Calculated properties

[r2SCAN+rVV10] Al3 Rh1 in Cmcm, in the AgAl₃ lattice: average DOS within approximately ±0.2 eV of the Fermi level = 0.407 states/eV per atom
[GGA-PBEsol] rock-salt GaTe in Fm-3m: average DOS within approximately ±0.2 eV of the Fermi level = 0.388 states/eV per atom, average Fermi velocity = 11.75 10⁵ m/s
[r2SCAN-L] Ga1 Ir2 Mn1 in P4/mmm: average DOS within approximately ±0.2 eV of the Fermi level = 0.478 states/eV per atom, spin polarization near E_F = 92.79 %, largest on-site spin moment = 3.500 Bohr magnetons
[LDA] Au1 Ti1 Zr1 in Imma: average DOS within approximately ±0.2 eV of the Fermi level = 1.369 states/eV per atom
[r2SCAN+SOC] Pd8 Te1 in I4/mmm, -2% [001] uniaxial strain: average DOS within approximately ±0.2 eV of the Fermi level = 0.949 states/eV per atom
[HSE] Cd2 Se1 Sn2 Te3 in R3m: average DOS within approximately ±0.2 eV of the Fermi level = 0.071 states/eV per atom
[GGA-PBEsol] zinc-blende NiN: average DOS within approximately ±0.2 eV of the Fermi level = 0.883 states/eV per atom, average Fermi velocity = 4.940 10⁵ m/s, G_VRH = 30.43 GPa, Young's modulus (Voigt–Reuss–Hill average) = 87.57 GPa, elastic stiffness c11 = 257.6 GPa, elastic stiffness c12 = 228.6 GPa
[v2-sregTM] Au1 Ca2 Cu1 P2 in P6̄m2, (101̄0) plane strained biaxially by +1%: average DOS within approximately ±0.2 eV of the Fermi level = 0.214 states/eV per atom
[r2SCAN+rVV10] Au2 Mg1 Si2 Sr1 in P3̄m1: average DOS within approximately ±0.2 eV of the Fermi level = 0.343 states/eV per atom
[GGA-PBEsol] Se6 Sn1 Ti2 in C2/m (remark: doubtful): average DOS within approximately ±0.2 eV of the Fermi level = 0.215 states/eV per atom
[rev-vdW-DF2] Bi1 In1 in P4/nmm, (001) plane strained biaxially by +0.8% (remark: doubtful): average DOS within approximately ±0.2 eV of the Fermi level = 0.295 states/eV per atom
[GGA-PBEsol] Sc4Ir3 in R-3m: average DOS within approximately ±0.2 eV of the Fermi level = 0.578 states/eV per atom, G_VRH = 53.81 GPa, Young's modulus (Voigt–Reuss–Hill average) = 143.0 GPa, elastic stiffness c11 = 212.8 GPa, elastic stiffness c12 = 104.7 GPa, elastic stiffness c13 = 107.3 GPa